{"compound": "tetragonal WMo2Pt", "space_group": "P42/mmc", "method": "DFT (PBEsol)", "bulk modulus [GPa]": 301}
{"compound": "hexagonal LiBeP", "space_group": "P-6m2", "method": "DFT (PBEsol)", "bulk modulus [GPa]": 55}
{"compound": "tetragonal TaMoCo6", "space_group": "P4/mmm", "method": "MACE-MPA-0 (machine-learned potential)", "bulk modulus [GPa]": 228}
{"compound": "tetragonal Sr2Au", "space_group": "I4/mmm", "method": "DFT (PBEsol)", "bulk modulus [GPa]": 25}